At the SCAN+rVV10 level, the Se_N defect in δ′-Ti2N (sublattice concentration 1/10) shows a mean density of states in a window of roughly ±0.4 eV centred on E_F of 0.511 states/eV per atom.
At the r2SCAN+D3(BJ) level, the O_i^0 defect in Ta10Ga6C [P-31m, #162] (cell size N_atoms = 34) shows a mean density of states in a window of roughly ±0.4 eV centred on E_F of 0.311 states/eV per atom.
At the HSE06 level, Pb substituting for Sn in Ni3Sn [I4/mmm] (1 in 8) shows a mean density of states in a window of roughly ±0.4 eV centred on E_F of 0.420 states/eV per atom.
According to PBEsol, the v_Zn^0 defect (next to 2 Ta and 10 Zn) in TaZn7 [Fm-3m, #225] (cell size N_atoms = 32) has a mean density of states in a window of roughly ±0.4 eV centred on E_F of 0.404 states/eV per atom.